A pair made of Sn at the Zn position and interstitial H in OZn (most stable geometry for each charge state) was studied in HSE06 hybrid DFT (remark: not checked against measurements), where its formation energy change ΔE_form at the VBM for defect charge +1 and a -1.5% hydrostatic change in cell volume equals 199 meV, its formation energy change ΔE_form at the VBM for defect charge +1 and a +1.5% hydrostatic change in cell volume equals -196 meV, its strain-induced shift in formation energy under -2% in-plane biaxial strain on (001), q = +1, E_F = E_VBM equals 346 meV, its strain-induced shift in formation energy under +2% in-plane biaxial strain on (001), q = +1, E_F = E_VBM equals -360 meV, its strain-induced shift in formation energy for the lowest-energy defect orientation, uniaxial stress along [100], -1% strain, q = +1, E_F = E_VBM equals 36 meV and its strain-induced shift in formation energy for the lowest-energy defect orientation, uniaxial stress along [100], +1% strain, q = +1, E_F = E_VBM equals -50 meV.
Within HSE06 hybrid DFT, Be on Al's site next to Be on Al's site in zinc-blende AlAs (F-43m) (in its lowest form at each charge) (remark: the pair may not be bound; not checked against measurements) is found to have a formation energy change ΔE_form at the VBM for defect charge -2 and a -1.5% hydrostatic change in cell volume of -156 meV, a formation energy change ΔE_form at the VBM for defect charge -2 and a +1.5% hydrostatic change in cell volume of 144 meV, an E_f(ε) − E_f(0) for charge state q = -2 with E_F at the VBM, biaxial strain ε = -2% in the (001) plane, most favorable orientation of -368 meV, an E_f(ε) − E_f(0) for charge state q = -2 with E_F at the VBM, biaxial strain ε = +2% in the (001) plane, most favorable orientation of -54 meV, a strain-induced shift in formation energy for the lowest-energy defect orientation, uniaxial stress along [110], -1% strain, q = -2, E_F = E_VBM of -176 meV and a strain-induced shift in formation energy for the lowest-energy defect orientation, uniaxial stress along [110], +1% strain, q = -2, E_F = E_VBM of -13 meV.
A pair made of a substitutional Al impurity and a substitutional Si impurity in cubic diamond (C) (most stable geometry for each charge state) was studied in HSE06 hybrid DFT (remark: the pair may not be bound), where its formation energy relative to the unstrained crystal at -1.5% hydrostatic volume strain, defect charge 0 equals 781 meV, its formation energy relative to the unstrained crystal at +1.5% hydrostatic volume strain, defect charge 0 equals -770 meV, its E_f(ε) − E_f(0) for charge state q = 0, biaxial strain ε = -2% in the (001) plane, most favorable orientation equals 1809 meV, its E_f(ε) − E_f(0) for charge state q = 0, biaxial strain ε = +2% in the (001) plane, most favorable orientation equals -1830 meV, its formation energy at -1% strain under [110] uniaxial stress relative to the unstrained crystal, charge state 0, energetically most favourable orientation equals 333 meV and its formation energy at +1% strain under [110] uniaxial stress relative to the unstrained crystal, charge state 0, energetically most favourable orientation equals -559 meV.
Within HSE06 hybrid DFT, a pair made of Ga at the Al position and Zr at the Al position in α-Al₂O₃ (most stable geometry for each charge state) (remark: not checked against measurements) is found to have a formation energy change ΔE_form at the VBM for defect charge -1 and a -1.5% hydrostatic change in cell volume of 534 meV, a formation energy change ΔE_form at the VBM for defect charge -1 and a +1.5% hydrostatic change in cell volume of -521 meV, a strain-induced shift in formation energy under -2% in-plane biaxial strain on (001), q = -1, E_F = E_VBM of 1254 meV, a strain-induced shift in formation energy under +2% in-plane biaxial strain on (001), q = -1, E_F = E_VBM of -1430 meV, a change in defect formation energy at -1% strain under uniaxial stress along [100], charge state -1, Fermi level at the VBM of 214 meV and a change in defect formation energy at +1% strain under uniaxial stress along [100], charge state -1, Fermi level at the VBM of -256 meV.
A pair made of a Si antisite on the C site and a C vacancy defect in 4H-CSi (most stable geometry for each charge state) was studied in HSE06 hybrid DFT (remark: not checked against measurements), where its formation energy change ΔE_form at the VBM for defect charge +2 and a -1.5% hydrostatic change in cell volume equals 305 meV, its formation energy change ΔE_form at the VBM for defect charge +2 and a +1.5% hydrostatic change in cell volume equals -310 meV, its strain-induced shift in formation energy under -2% in-plane biaxial strain on (001), q = +2, E_F = E_VBM equals 696 meV, its strain-induced shift in formation energy under +2% in-plane biaxial strain on (001), q = +2, E_F = E_VBM equals -444 meV, its strain-induced shift in formation energy for the lowest-energy defect orientation, uniaxial stress along [100], -1% strain, q = +2, E_F = E_VBM equals 168 meV and its strain-induced shift in formation energy for the lowest-energy defect orientation, uniaxial stress along [100], +1% strain, q = +2, E_F = E_VBM equals -113 meV.